A (001) slab of YPdGa (No. 62) (thickness t = 3.8 Å) was studied in r²SCAN+SOC, where its work function equals 2.8 eV.
A (100) slab of La3Co (No. 62) (thickness t = 6.9 Å) was studied in PBEsol, where its work function equals 2.9 eV.
Within PBEsol, the (101) surface of Ti2V2Ir (I4/mmm) (11.9 Å film) is found to have a work function of 3.3 eV.
Within r²SCAN, a (010) slab of Mg2LaPd (No. 63) (thickness t = 10.4 Å) is found to have a work function of 2.8 eV.
Within HSE06, a (10-10) slab of LaRh2NiGa4 (No. 166) (thickness t = 6.0 Å) is found to have a work function of 4.0 eV.
A (11-20) slab of Ba2N (No. 166) (thickness t = 7.9 Å) was studied in PBEsol, where its work function equals 2.0 eV.
A (001) slab of Sc3GeS2 (No. 71) (thickness t = 22.3 Å) was studied in PBEsol, where its work function equals 2.8 eV.
A (110) slab of MgY2Ag (No. 123) (thickness t = 13.0 Å) was studied in r²SCAN, where its work function equals 3.5 eV.
Within HSE06, a (10-10) slab of Ti4Ru (No. 166) (thickness t = 7.7 Å) is found to have a work function of 3.4 eV.
Within PBEsol, a (100) slab of Ti3Co (No. 44) (thickness t = 5.7 Å) is found to have a work function of 3.6 eV.
A (10-10) slab of Y3Rh2PdIn3 (No. 189) (thickness t = 19.4 Å) was studied in PBEsol, where its work function equals 3.4 eV.
A sheet of PtTa2S6 (No. 12) (1L nanosheet) was studied in HSE06+D3(BJ), where its work function equals 5.7 eV.
The (111) surface of Mg2Sc6O (Fm-3m) (10.4 Å film) was studied in PBEsol, where its work function equals 3.9 eV.
Within HSE06, a (110) film of AuBi (t ≈ 10 Å, outermost Au atoms replaced with Pd) is found to have a work function of 4.3 eV.
A (101) slab of Ta6Mo (No. 139) (thickness t = 9.6 Å) was studied in optPBE-vdW, where its work function equals 3.9 eV.
Within BLYP, a (110) slab of MgPd2Ga (No. 225) (thickness t = 4.4 Å) (remark: doubtful) is found to have a work function of 3.5 eV.
The (11-20) surface of Fe3Co5 (P3m1) (4.9 Å film) was studied in PBEsol, where its work function equals 4.3 eV.
A (001) slab of PdTeI (No. 131) (thickness t = 5.6 Å) was studied in r²SCAN, where its work function equals 5.0 eV.
A (10-10) slab of HP-LaPdSn (thickness t = 19.7 Å) was studied in HSE06, where its work function equals 2.7 eV.
Within PBEsol, a (100) slab of Ta2Ni3 (No. 129) (thickness t = 4.7 Å) is found to have a work function of 4.3 eV.
Within HSE06, the (111) surface of AuAg3In8 (Pm-3m) (11.4 Å film) (remark: doubtful) is found to have a work function of 4.0 eV.
Within r²SCAN, a (100) slab of Nb3AsP2 (No. 43) (thickness t = 5.9 Å) (remark: doubtful) is found to have a work function of 3.8 eV.
A (110) slab of MnFe2Ge (No. 216) (thickness t = 4.0 Å) was studied in PBEsol+SOC, where its work function equals 4.7 eV.
Within PBEsol, a (110) slab of L21 MnPd2In (thickness t = 6.7 Å) is found to have a work function of 4.6 eV.
A (11-20) slab of Co4PdNi (No. 187) (thickness t = 7.6 Å) was studied in PBEsol, where its work function equals 4.6 eV.
Within PBEsol, the (110) surface of Y4ScSe4 (I4/m) (6.2 Å film) is found to have a work function of 3.2 eV.
Within PBEsol, a (0001) slab of RhZn2Ga (No. 194) (thickness t = 4.0 Å) (remark: doubtful) is found to have a work function of 4.2 eV.
Within mTASK, a sheet of Sn2Se3 (No. 166) (1L nanosheet) (remark: doubtful) is found to have a work function of 4.8 eV.
The (100) surface of La2YNi2B2N3 (I4/mmm) (7.3 Å film) was studied in PBEsol, where its work function equals 2.9 eV.
A neutral P vacancy (V_P) in a sheet of AsP (32-atom supercell) was studied in HSE06 (remark: doubtful: a missing or small moment may come from starting with too little spin, or none), where its work function equals 5.4 eV.
A (110) slab of Y3Cu2Al (No. 123) (thickness t = 4.9 Å) was studied in r²SCAN+D3(BJ)-ATM, where its work function equals 3.2 eV.
Within HSE06, a (100) slab of Ti2Mo2N3 (No. 139) (thickness t = 6.3 Å) is found to have a work function of 3.2 eV.